Computed values

Compound, Symmetry, System, Functional, Remark, Result
NbCrGe, P-62m, "(10-10) facet, t_film = 5.8 Å", r²SCAN, doubtful, calculated E_gap 0.00 eV
Ru2Ir2CuAl3, I-4m2, -, vdW-DF-C09, doubtful: it includes the strain energy of another functional's geometry, heat of formation -0.52 eV per atom
TiVO4, Cmmm, "(010) surface, 6.4 Å film", LDA, -, average nearest-neighbor distance ⟨d_NN⟩ 1.819 Å; film thickness t from the outermost nuclear positions 5.797 Å; smallest interatomic separation 1.749 Å
GaAl6Sb7, I-4m2, "neutral vacancy on the antimony sublattice (V_Sb) (site 1 of 4), 28-atom supercell, referenced to the pure elements", PW91, doubtful: it includes the strain energy of another functional's geometry, formation energy 2.38 eV
Li2H2SeO5, P2_1, "nitrogen on the oxygen site (N_O) (site 3 of 5), with 5% nitrogen", GGA-PBEsol, -, calculated largest eigenvalue gap in the neighborhood of the Fermi level 2.409 eV; calculated gap between the highest occupied and lowest unoccupied levels 0.857 eV
NbWCN, P3m1, "tin on the tungsten site (Sn_W), on 1 of 9 sublattice sites", GGA-PBE, -, ΔE_sub 5.00 eV
A15 trichromium silicide, -, "vanadium on the chromium site, on 1 of 24 sublattice sites", LAK, -, electronic density of states near the Fermi level (within about 0.4 eV) 0.622 states/eV per atom
Hf2ZrC3, P-3m1, -, GGA-PBEsol, -, unit cell dimension a 3.272 Å; unit-cell parameter c 8.014 Å
1T-tin(IV) selenide, -, "sheet, 2L", r2SCAN+rVV10, -, cleavage energy E_cl 0.28 J/m^2
ordered ZnS0.5Se0.5, R3m, "(11-20) facet, t_film = 7.8 Å", GGA-PBEsol, -, VBM depth below vacuum 5.87 eV
B1 lutetium mononitride, -, "(001) facet, t_film = 4.7 Å", GGA-PBE, -, E_vac − E_CBM 2.23 eV
rutile germanium oxide, -, "(001) facet, t_film = 5.8 Å", LDA, doubtful: it includes the strain energy of another functional's geometry, surface energy γ 1.90 J/m^2